DFT results

Compound, Space group, Functional, Formation enthalpy [eV per atom]
F₆Na₂Pu, Immm, r2SCAN+U, -3.55
BiLa₄S₂Se, P2/m, r2SCAN+rVV10, -2.08
Rb3KAg2P2, Pm, r2SCAN+rVV10, -0.41
Ba₂Ga₃Sn, Fmmm, DFT (r2SCAN), -0.65
Sr2MnTaO6, C2/m, r2SCAN+U, -3.09
CuMnNpS₄, Imma, DFT (r2SCAN), -1.16
TaCrPd6, P4/mmm, DFT (r2SCAN), -0.35
antifluorite Li₂Po, -, r2SCAN+rVV10, -0.98